amorphous indium gallium oxide with an atomic In:Ga ratio of 3:1, O atom (bonded to 3 In; to 4 In without the defect; 2.00 Å from the defect) at an O vacancy with one H 3.2 Å away (charge -1; as H on metal; the missing O was bonded to 4 In; the metals nearest to the vacant site are In at 1.8 Å, In at 1.8 Å, In at 2.4 Å, In at 3.8 Å and In at 3.8 Å) | r²SCAN (remark: such values missed their lab check; a learned potential made the glass; metals trap two of the electrons, and in HSE06 such forms are almost never as stable as charge +1) | ¹⁷O quadrupole coupling C_Q (eQV_zz/h) 5.85 MHz | asymmetry ηQ of the quadrupole coupling tensor 0.34
perovskite SrTiO₃ with 1 Sr replaced by Ba and 1 Ti by Hf in a supercell of 8 formula units, one quasi-random cell, stress-free, space group R3, pseudocubic axes a ≤ b ≤ c | LDA (remark: the same calculation in r2SCAN+rVV10 missed its lab check; the cell is polar, so this may be a frozen ferroelectric's response; omits the quantum motion that keeps real SrTiO3 non-polar) | soft-mode frequency along the a axis 84 cm⁻¹ | b-axis soft-mode frequency 84 cm⁻¹ | ω_soft (E ∥ c) 84 cm⁻¹ | soft-mode fraction of the ionic dielectric constant along a 0.13 | b-axis soft-mode contribution normalized to the b-axis ionic dielectric constant 0.13 | Δε_soft/ε_ion along c 0.13
hydroxylated monoclinic HfO2(-111), with 2.3 terminal OH and 2.3 bridging OH per nm², one impact of a neutral 25 eV Ar atom, incident along the normal, on a line that passes 0.89 Å from O 1.8 Å below the top and 1.97 Å from O 1.3 Å below the top, slab at 0 K, at the moment of the greatest force on the projectile | PBEsol on r2SCAN geometries (remark: not checked against measurements; one trajectory, not a mean) | potential energy change ΔE_pot from the resting slab and far-off projectile 12.38 eV
InGaZnO₄ (P2/m), defect pair of substitutional W on the In site and substitutional Sn on the In site, with its cations ordered, on the In site with 6 O neighbours at a mean 2.19 Å and the In site with 6 O neighbours at a mean 2.19 Å, net spin 1 μB at charge +3 and 2 μB at charge +2, in a metastable form at charge +3 | DD-r2SCAN (remark: the pair isn't bound at some charges; such barriers missed their lab check, and real ones can be far lower) | activation barrier for capture of an electron at charge +3, Marcus model 0.03 eV | Marcus barrier height for hole trapping at the defect with charge +2 0.59 eV
(100)-oriented Si₀.₅Ge₀.₅ with a bare surface (tilted dimers, p(2×2) superstructure), C atom (in C8H13Pt; bonded to 3 C) of reacted Pt(MeCp)Me3 (split into C8H13Pt (on Ge and Si) and CH3 (on Si)), coverage 0.82 per nm² | HSE06 ΔSCF on r2SCAN+rVV10 geometries (remark: not checked against measurements; one random arrangement of the alloy; other products may be lower; less sure, as electrons probably drifted into a level that the hole pulls down) | core-level C 1s binding-energy shift (relative to C bonded to 3 C and Pt in gaseous Pt(MeCp)Me3) -0.84 eV
clean (100) surface of TiN, surface Ti atom (bonded to 5 N, and to N of the adsorbate; 0.1 Å above the adsorbate-free surface's top heavy atom; one of 4 alike) beside the adsorbed product of the step Hf(NMe2)3* → Hf(NMe2)2* + NMe2* (earlier: Hf(NMe2)4 dissociates at its bond to NMe2), coverage 0.86 per nm² | r2SCAN ΔSCF on r2SCAN+rVV10 geometries (remark: its lab check passed, but had no case like this; the program warned about the relaxation's electronic state; the product may have lower forms) | titanium 2p3/2 core-electron binding energy shift (ΔCEBE) from the same level in the substrate 0.13 eV | initial-state contribution to the Ti 2p3/2 core-level shift relative to the substrate peak 0.19 eV | Ti 2p3/2 final-state shift vs. the substrate line -0.06 eV
clean (110) surface of molybdenum, band of the in-plane vibration of H bonded to three Mo (mixed with the up-and-down vibration of H bonded to three Mo; the lower in wavenumber of 2 such; one mode per cell) at the reacting site after the step Et* → CH2=CH2* + H* (earlier: Et is adsorbed alone), 1.1 nm² cell | r2SCAN+rVV10 (remark: not checked against measurements; the product may have lower forms) | infrared intensity I⊥ (per cell, field perpendicular to the surface plane) 0.1 km/mol
Pd2Si (P-62m), free-standing 0.19 nm thick (0001) film, 1 atomic layer, both faces Pd/Si-terminated and cut 1.75 Å above the next Pd/Si layer, 300 K, current along [1-100] | RPBE on rescaled r2SCAN geometries (remark: not checked against measurements) | width-normalized ballistic conductance at ΔEF = -0.2 eV 2.53 G₀/nm
GaP, defect pair of H in an interstitial position and substitutional Zn on the Ga site, charge -1, spin 1/2, about Cs symmetry, nucleus: Zn with 4 P at 2.33 to 2.42 Å and 1 H at 2.44 Å, part of the defect, 3.89 Å from the atom with the most spin | DD-PBE0 on HSE06 geometries (remark: this charge is never the stable one) | eQV_zz/h (⁶⁷Zn) 12.3 MHz | site spin magnetisation (Voronoi-cell integration) 0.033 electrons
In-Ga-Zn oxide (amorphous, 1:1:2 metal atomic ratio), O atom (bonded to 1 Ga and 2 Zn; 3.35 Å from the defect) at interstitial H (charge -1; as a hydroxyl; nearest metals Ga at 2.3 Å, Ga at 2.4 Å, In at 2.8 Å, In at 2.8 Å and Zn at 2.9 Å) | HSE06 on r2SCAN geometries (remark: such values missed their lab check; a learned potential made the glass; it may ionize in a larger cell; metals trap two of the electrons, and in HSE06 such forms are almost never as stable as charge +1; includes a lasting rearrangement of the glass) | ¹⁷O quadrupole coupling C_Q (eQV_zz/h) 4.77 MHz
an O vacancy with 2 N in place of 2 O beside it near the interface of amorphous Al2O3 on β-Ga2O3(-201), 1.1 Å into the amorphous Al2O3 from interface 1 | TASK (remark: one site in one model; one charge is only metastable; the defect moves or rebonds away from this site; includes a wider rearrangement of the stack; the same calculation in HSE06 missed its lab check) | (0/-1) trap energy level above the β-Ga₂O₃ valence band (ET − EV) 5.36 eV | (0/-2) trap energy level above the β-Ga₂O₃ valence band (ET − EV) 4.79 eV
N₂H₄* → NH₂NH* + H* on Ir(111) already carrying 7.8 × 10¹⁴ Cl adatoms/cm², 1.03 nm² cell | harmonic transition-state theory on RPBE//rev-vdW-DF2 (remark: the barrier may be too high, as the path starts above the reactants' lowest state; the layer rearranges into a higher form than its reference, and a lower one may exist; the search may have missed a lower arrangement of the layer) | log10 of the reverse rate constant in s⁻¹ at 300 °C, per site at unit coverages 5.9
low-cristobalite SiO₂(101) (single-silanol coverage: 4.9 nm⁻²), band of the torsion of OH bonded to Hf (one mode per cell) at the reacting site before the step Hf-O-H* + GaMe3 → Hf-O-GaMe2* + CH4 (earlier: HfCl4 binds at O-H and loses Cl as HCl, then H2O replaces the grafted group's Cl with OH, releasing HCl (three times)), 1.6 nm² cell | PBEsol (remark: not checked against measurements; less sure, as it couples to atoms that were held) | infrared intensity I⊥ (per cell, field perpendicular to the surface plane) 12 km/mol
aqueous cleavage of the Si-O bond of the silicon oxynitride cluster model Si(NH₂)₂(OH)-OSiH₃ by two HF, 3 further explicit waters, etchant at 1 mol/L, its parts already together, associative path | LC-ωPBE-D3(BJ)/SMD//B3LYP-D4 (remark: this method missed its lab check; probably overstates the barrier, as another protonated group would leave first) | Gibbs energy of activation at 25 °C taken as the largest increase from the reactants or any preceding minimum on or off the reaction path 84.2 kJ mol⁻¹ | common logarithm of the transition-state theory (TST) rate per bond per second with 1 molar pre-associated etchant at 25 °C -2.0
GaN, defect pair of substitutional Mn on the Ga site and substitutional Al on the Ga site, charge 0, spin 2, about Cs symmetry, nucleus: Ga with 4 N at 1.94 to 1.97 Å, 3.15 Å from the atom with the most spin, mean of 2 alike | HSE06 | ⁶⁹Ga nuclear quadrupole coupling eQV_zz/h 5.09 MHz | asymmetry of the EFG tensor 0.24 | site spin magnetisation (Voronoi-cell integration) 0.004 electrons | s-orbital spin population in the atom's PAW sphere 0.002 electrons | site-projected net spin of p character (PAW sphere) 0.002 electrons
Mo diffusion along the Rh(111)/O-terminated α-quartz SiO₂(0001) coincidence interface, matched at 13:4 surface cells, rotated by 13.9°, SiO2 strained by -1.5% and -1.5% | PBEsol (remark: the same calculation in r2SCAN missed its lab check; an idealized interface) | Em(Mo_Rh–V_Rh) along [1̄01] 3.16 eV | Em(Mo_Rh–V_Rh) along [12̄1] 3.16 eV
amorphous In-Ga-Zn oxide (In:Ga:Zn = 3:2:1), H on metal at an O vacancy holding one H (charge +1) | r²SCAN (remark: such values missed their lab check, which had only other elements; a learned potential made the glass; some sites include a lasting rearrangement of the glass) | mean absolute value of C_Q(H-2) over the 6 sites bonded to 1 In plus 1 Ga 0.062 MHz
TaN (P6̄2m), Zr diffusing by the vacancy mechanism, on Ta's site, paired with a vacancy of Ta | optB86b-vdW on r2SCAN geometries (remark: not checked against measurements; may not be converged with the cell's size) | vacancy–solute binding energy, positive for attraction -0.17 eV
substitutionally Ce-doped Zn₂SnO₄ (P₄₁₂₂) (6.25% of Zn sites, 1.5×10²¹ cm⁻³), periodic array of neutral dopants, site beside 4 O, at the undoped r2SCAN lattice, site symmetry 2, no spin-orbit coupling | TASK on r2SCAN geometries (remark: not checked against measurements) | total magnetic moment per dopant 1.05 μ_B | local magnetic moment of Ce 0.96 μ_B | magnetic moment on the neighbours of Ce -0.03 μ_B
polar orthorhombic (Pca21) HfO2 with Gd on 12.5% of the cation sites and compensating vacancies on 3.12% of the O sites, (111) film at 0% biaxial strain, one quasi-random Hf28Gd4O62 cell, single domain, axis 1 the long one and 3 along the polarization as counted from fluorite | r2SCAN+rVV10 (remark: not checked against measurements) | e33 -0.75 C/m² | e31 -0.23 C/m² | e32 -1.03 C/m² | e15 0.23 C/m² | e24 0.66 C/m²
a-In-Zn-O (In:Zn = 1:5) containing an H_i defect, Fermi level at the conduction band minimum, against ½H2 | HSE06 (remark: a learned potential made the glass; not checked against measurements; some of its traps are shallow in r2SCAN, and may ionise in a larger cell) | std. dev. of formation energy over sites, q = -1 0.35 eV
TiSi (Pnma), Mg migration by the interstitial mechanism, axes b < c < a | optB86b-vdW on r2SCAN geometries (remark: not checked against measurements) | Em along [010] 1.61 eV | migration energy for three-dimensional diffusion 1.64 eV | formation energy of the highest transition state for Mg migration, referenced to bulk Mg 7.03 eV | ΔE (true interstitial − most stable form, on a host atom's site) 0.23 eV | activation energy for migration as a true interstitial, with no stop on a host atom's site 1.38 eV
(001)-oriented monoclinic HfO₂ on amorphous SiO₂, O atom (bonded to 1 Si at 1.61 Å and 2 Hf at 2.20 to 2.21 Å; 2.4 Å from the defect's centre; 0.1 Å into the amorphous SiO2 from the interface) at an O vacancy (charge 0; 0.7 Å into the monoclinic HfO2 from the interface) in a stack | HSE06 (remark: one small model of the interface) | IAO partial charge on O in the ground state -0.85 e
layered hexagonal (held flat) ZnO with Ca on 25% of the cation sites, clamped to the wurtzite phase's (0001) plane at 0% biaxial strain, one quasi-random Zn36Ca12O48 cell | HSE06 on r2SCAN+rVV10 geometries (remark: not checked against measurements) | valence-band maximum (VBM) position vs. that of the WZ film, with energies lined up at the anions 0.01 eV | E_CBM − E_CBM(wurtzite film), aligned at the anions 0.32 eV
the first intermediate in the aqueous cleavage of the Si-Si bond of Si(SiH3)3-SiH3 (a cluster model of silicon) by water (helped by NH3), 3 further explicit waters, etchant at 1 mol/L, associative path; at this point: adduct | ωB97M-V/SMD//B3LYP-D4 | Si-Si WBO (bond to leaving group) 0.96 | IAO-derived charge of the silicon center 0.23 e | IAO-derived partial atomic charge on the Si being displaced 0.36 e | Si–O Wiberg index for the newly created bond 0.36
breaking of the Sn-O bond in a cluster model of SnO₂, Sn(OH)₃-OSn(OH)₃, on reaction with HF in the aqueous phase, 4 further explicit waters, etchant at 1 mol/L, a path on which the metal first binds the new group | LC-ωPBE-D3(BJ)/SMD//B3LYP-D4 (remark: this method missed its lab check; includes the metal's uptake of water; the metal may hold too few waters; forms with a further bridge, which can be much lower, were left out) | free energy of the product complex with respect to the isolated reactants at 25 °C -108.8 kJ mol⁻¹
rutile GeO₂, substitutional Pt on the Ge site, net spin 1 μB at charge +1 and 0 μB at charge 0 | DD-r2SCAN (remark: such values missed their lab check) | vertical emission energy for radiative capture of an electron by the defect in charge state +1 3.30 eV | vertical absorption energy for exciting an electron from the defect at charge 0 to the conduction band 4.80 eV | Eem for hole capture at q = 0 (vertical, if radiative) 0.20 eV | vertical photoionization energy for hole emission from charge state +1 1.70 eV
antipolar o-ZrO₂ (210) film (Pbca, freestanding, 12 cation layers thick), indexed on a 10.1 × 5.3 × 5.1 Å cell, bare | PBEsol on r2SCAN+rVV10 geometries (remark: not checked against measurements) | specific surface energy (mean of both faces) 1.5 J m⁻² | ΔE vs. bulk monoclinic (P21/c) 330.9 meV per cation | E(parent bulk) − E(monoclinic P21/c bulk) 41.0 meV per cation | magnitude of the vacuum potential step across the slab 0.00 eV
amorphous indium gallium oxide with an atomic In:Ga ratio of 2:1, In atom (bonded to 5 O and 1 H; to 6 O without the defect; 2.12 Å from the defect) at an O vacancy holding one H (charge +1; as H on metal; the missing O was bonded to 2 In and 2 Ga; nearest metals In at 1.9 Å, Ga at 2.0 Å, In at 2.1 Å, Ga at 2.9 Å and Ga at 3.6 Å) | LAK on r2SCAN geometries (remark: such values missed their lab check, which had only other elements; a learned potential made the glass; includes a lasting rearrangement of the glass) | ¹¹⁵In quadrupole coupling C_Q (eQV_zz/h) 278 MHz
amorphous TiO2, one H2O molecule, at one cell's bottleneck, in a ring of 7 Ti and 7 O atoms, centred 1.6 Å from the nearest atom of the undisturbed glass, closest contact H to O 1.48 Å, at the transition state | r2SCAN+rVV10 (remark: a learned potential made the glass; bonds of the glass change; for the intact gas, which may also react with the glass; a lower path may be missing) | guest harm. vib. freq. (highest, glass fixed) 3060 cm⁻¹ | ω_harm of the guest (2nd highest mode, fixed host) 3020 cm⁻¹ | 3rd highest harmonic frequency from the guest-only partial Hessian 1600 cm⁻¹ | ω_harm of the guest (4th highest mode, fixed host) 940 cm⁻¹ | ω_harm of the guest (5th highest mode, fixed host) 770 cm⁻¹ | ω_harm of the guest (6th highest mode, fixed host) 710 cm⁻¹
adsorbed SiH₃ on the mixed Co/Si-terminated (100) surface of CoSi with an ethylcyclopentadienyl (EtCp) precoverage of 1.9 per nm², 1.56 nm² cell | rev-vdW-DF2 | Bader net charge Q_ads 0.02 e | work function shift upon adsorption 0.06 eV | highest harmonic vibrational frequency of the adsorbate 2097 cm⁻¹
hydroxylated β-Ga2O3(010), with 5.8 terminal OH and 5.8 bridging OH per nm², reaction O-GaEt2* + O3 → O-GaEt(CH2CH2-OOOH)* (oxidant's insertion; following O-H* + GaEt3 → O-GaEt2* + C2H6; the grafted Ga is bonded to one O and one OH of the surface), 1.37 nm² cell | ωB97M-V//r2SCAN+rVV10 (remark: not checked against measurements) | reaction energy from separated reactants to product -2.44 eV | reaction energy for the lowest-energy site found, from separated reactants to product -3.03 eV